{"compound": "Si vacancy near the interface of SiO2 on 4H-SiC(11-20)", "system": "at a depth of 6.8 Å in the 4H-SiC from interface 2, site bound to 4 C", "method": "HSE06", "remark": "one site in one model; this method missed its lab check", "vertical level above valence band of 4H-SiC (charge -2 to -3) [eV]": 3.10, "relaxation energy after the vertical transition (charge -2 to -3) [eV]": 0.36, "vertical level above valence band of 4H-SiC (charge -3 to -2) [eV]": 2.39, "relaxation energy after the vertical transition (charge -3 to -2) [eV]": 0.35, "mass-weighted displacement ΔQ between the charge states (-2/-3) [amu^½ Å]": 0.9}